Sc2AlGaN4 [Pm], 1 + 1 superlattice | MACE-MPA-0 (machine-learned potential) | θD from the mean sound velocity 501.0 K
MnCo2Al2Ga2 [P4mm], 1 + 1 superlattice | PET-OMat-S (machine-learned potential) | θD from the mean sound velocity 460.0 K
Ta6FeRu [C2/m, #12], (2+2) SL | DFT (PBEsol) | θD from the mean sound velocity 311.9 K
ordered Mo0.5W0.5Si0.5Ge1.5 [Amm2, #38], (1+1) SL | DFT (r2SCAN) | θD from the mean sound velocity 546.0 K
ordered Zr2Si0.5Ge0.5 [P4/mbm, #127], (2+2) SL | DFT (PBEsol) | θD from the mean sound velocity 449.8 K
Mg2RuAg [P4/mmm, #123] | HSE12s | θD from the mean sound velocity 381.5 K
Ba2CuAgSb2 [P-6m2, #187], (1+1) SL | PBEsol+D3(BJ) | θD from the mean sound velocity 245.8 K
TaTiCo2Pt2Al2 [Pmm2, #25], (1+1) SL | EAM (force field) | θD from the mean sound velocity 292.4 K